GAM run on Ca2ZnO2ClBr (space group I4mm, #107) finished: static dielectric constant = 20.2